[HSE06] Mo4W2Nb (I4mm, No. 107), (100) surface plane, 6.3 Å thick film (remark: doubtful: the cells may differ in a second way, such as a distortion that only some of them made, so their differences needn't come from the stated change): density of states within about 0.2 eV of the Fermi level = 0.699 states/eV per atom
[r2SCAN] BaPtZnIn (R3m), (11-20) surface, 9.0 Å film: mean distance to the nearest neighbour = 2.768 Å, distance between the film's outermost nuclei = 7.242 Å, shortest distance between two atoms = 2.523 Å
[HSE06] Na2NiFeF7 (Imma), Co substituting for Ni, 1 in 4 (remark: not the ground state; doubtful): theoretical widest gap near the Fermi level = 2.412 eV
[PBEsol] PtCa6O8 (Fm-3m, No. 225), neutral native oxygen interstitial, calculated in a cell of 30 atoms: largest shift of a host atom = 0.444 Å
[r2SCAN] ordered Hf0.5Ti0.5As0.5P0.5 (P-3m1, No. 164), (11-20) surface plane, 5.4 Å thick film: theoretical band gap = 0.00 eV
[PBEsol] Sc2TeS (R3m), neutral S vacancy, 28-atom cell, from the pure elements: formation energy = 4.84 eV
[EAM (force field)] TaAu5 (C2/m), (110) surface, 11.1 Å film: surface energy = 1.19 J/m2
[HISS] AuCsF6 (R-3, No. 148): theoretical band gap = 5.58 eV
[r2SCAN+D3(BJ)] ordered In0.5Ga0.5P0.75As0.25 (Cm, No. 8): volume = 23.3 Å³/atom
[PBEsol] Al2GaP2Sb (I-4m2, No. 119), (100) surface plane, 4.0 Å thick film: surface energy = 0.63 J/m2
[r2SCAN] Bi2Pt (Pnnm, No. 58), (110) surface plane, 8.6 Å thick film: mean distance to the nearest neighbour = 2.755 Å, distance between the film's outermost nuclei = 7.852 Å, shortest distance between two atoms = 2.700 Å
[PBEsol] Ta5Ti (P2_1/m, No. 11), (100) surface plane, 10.7 Å thick film: work function = 4.04 eV
[HSE06+D3(BJ)] ordered GaSe0.75S0.25 (Pmc2_1, No. 26), neutral gallium vacancy (site 2 of 4), calculated in a cell of 32 atoms (remark: doubtful: the run may have ended in a false, metastable or unconverged electronic or spin state): theoretical widest gap near the Fermi level = 1.484 eV, theoretical gap between filled and empty levels = 0.000 eV, net spin moment of the cell = 0.250 μB, largest spin moment on one atom = 0.096 μB
[mBEEF] ScY3Ca4Te8 (R-3m, No. 166), lanthanum on the yttrium site, 1 of 6 replaced: density of states within about 0.4 eV of the Fermi level = 0.502 states/eV per atom
[r2SCAN+SOC] AgIrMo5Ti (Pmm2, No. 25), lead on the silver site, 1 of 4 replaced: substitution energy = 0.10 eV
[HSE06] Sc2TiNbGe2 (P-4m2), Y substituting for Sc, 1 in 8 (remark: doubtful: it includes the strain energy of another functional's geometry): substitution energy = 0.18 eV